{"formula": "TiIrBr6", "sg": "C2/c", "xc": "LDA", "largest local spin magnetic moment μ_spin [μB]": 0.729}
{"formula": "Al6SbP2As3", "sg": "P31m", "case": "(10-10) surface, 18.1 Å film", "xc": "PBE", "calculated Eg (direct) [eV]": 1.554}